Computed values

compound & system & functional & remark & result \\
\hline
am-InGaZnO$_{4}$ & In atom (neighbours O at 2.11, 2.15, 2.18, 2.26, 2.27 and 2.51 Å; nearest metal In at 3.16 Å; 5.72 Å from the defect) at an O vacancy holding one H (charge 0; as H on metal; the missing O was bonded to 1 Ga and 2 Zn; nearest metals Zn at 1.8 Å, Ga at 1.9 Å, Zn at 2.0 Å, Zn at 2.7 Å and Zn at 3.3 Å) & r2SCAN & a learned potential made the glass; it may ionize in a larger cell; this form is never the stable one in HSE06 & integrated s spin density within the atom's PAW sphere 0.001 electrons; p component of the local spin magnetization in the PAW sphere 0.000 electrons; spin-up minus spin-down d occupation in the atom's PAW sphere 0.000 electrons \\
non-crystalline Ga-Zn oxide of metal composition Ga:Zn = 2:1 & O atom (neighbours Ga at 1.87 Å (which has 4 O), Zn at 2.02 Å (3 O), Zn at 2.10 Å (4 O), Ga at 2.31 Å (4 O); 2.75 Å from the defect) at an O vacancy holding one H (charge 0; as H on metal; the missing O was bonded to 2 Ga and 1 Zn; nearest metals Zn at 1.7 Å, Ga at 1.8 Å, Ga at 2.2 Å, Zn at 3.8 Å and Zn at 3.8 Å) & LAK on r²SCAN geometries & a learned potential made the glass; the structure isn't a minimum in HSE06; it may ionize in a larger cell; this form is never the stable one in HSE06 & integrated s spin density within the atom's PAW sphere 0.012 electrons; p component of the local spin magnetization in the PAW sphere 0.042 electrons \\
non-crystalline In-Ga oxide of metal composition In:Ga = 1:2 & Ga atom (neighbours O at 1.80, 1.87 and 1.96 Å; nearest metal Ga at 2.86 Å; 4.01 Å from the defect) with the most spin in its sphere at an O vacancy holding one H (charge 0; as H on metal; the missing O was bonded to 2 In and 2 Ga; nearest metals Ga at 1.7 Å, Ga at 2.3 Å, In at 2.4 Å, In at 2.6 Å and Ga at 3.6 Å) & r2SCAN & a learned potential made the glass; it may ionize in a larger cell; this form is never the stable one in HSE06 & integrated s spin density within the atom's PAW sphere 0.150 electrons; p component of the local spin magnetization in the PAW sphere 0.096 electrons; spin-up minus spin-down d occupation in the atom's PAW sphere 0.006 electrons \\
non-crystalline Ga-Zn oxide of metal composition Ga:Zn = 1:2 & Zn atom (neighbours O at 1.95, 1.97 and 2.02 Å; nearest metal Zn at 2.59 Å; 1.95 Å from the defect) with the most spin in its sphere at an O vacancy holding one H (charge 0; as H on metal; the missing O was bonded to 1 Ga and 3 Zn; nearest metals Zn at 1.7 Å, Zn at 2.0 Å, Zn at 2.1 Å, Ga at 2.2 Å and Zn at 3.3 Å) & LAK on r²SCAN geometries & a learned potential made the glass; this form is never the stable one in HSE06 & integrated s spin density within the atom's PAW sphere 0.072 electrons; p component of the local spin magnetization in the PAW sphere 0.063 electrons; spin-up minus spin-down d occupation in the atom's PAW sphere -0.003 electrons \\
non-crystalline In-Zn oxide of metal composition In:Zn = 1:2 & Zn atom (neighbours O at 1.92, 1.94 and 1.97 Å; nearest metal Zn at 2.75 Å; 1.89 Å from the defect) at an O vacancy with one H 2.7 Å away (charge 0; as H on metal; the missing O was bonded to 1 In and 3 Zn; the metals nearest to the vacant site are Zn at 1.8 Å, Zn at 1.9 Å, Zn at 1.9 Å, In at 2.6 Å and In at 2.9 Å) & r2SCAN & a learned potential made the glass; it may ionize in a larger cell; this form is never the stable one in HSE06 & integrated s spin density within the atom's PAW sphere 0.026 electrons; p component of the local spin magnetization in the PAW sphere 0.040 electrons; spin-up minus spin-down d occupation in the atom's PAW sphere 0.015 electrons \\
In-Ga-Zn oxide (amorphous, 1:1:2 metal atomic ratio) & H atom (neighbours Zn at 1.64 Å (which has 3 O), Zn at 1.84 Å (4 O); nearest O at 2.31 and 2.56 Å) at an O vacancy with one H 3.6 Å away (charge 0; as H on metal; the missing O was bonded to 1 In, 1 Ga and 2 Zn; the metals nearest to the vacant site are In at 2.0 Å, In at 2.0 Å, Zn at 2.1 Å, Ga at 2.6 Å and Zn at 3.3 Å) & r2SCAN & a learned potential made the glass; it may ionize in a larger cell; this form is never the stable one in HSE06 & integrated s spin density within the atom's PAW sphere 0.004 electrons \\